First-principles data

SnCdHg2Se4 in No. 121 was studied in HSE06, where its mixing enthalpy with respect to I-42m SnHg3Se4 and I-42m SnCd3Se4 equals 2.864 meV/atom.